Computed values

compound  case  theory  remark  EB(Ru 3d5/2) (EF = 0, calibrated to one experimental line) [eV]  Ru 3d5/2 binding energy shift relative to the substrate peak [eV]
bare Ru(0001) surface  surface Ru atom (bonded to 9 Ru, and to Al and C of the adsorbate; 0.1 Å above the adsorbate-free surface's top heavy atom; one of 3 alike) beside intact adsorbed AlMe3, adsorbed at a surface density of 0.99 × 10¹⁴ per cm²  RPBE ΔSCF on r2SCAN+rVV10 geometries  its lab check passed, but had no case like this; at best metastable, as a reacted form is lower  279.70  -0.29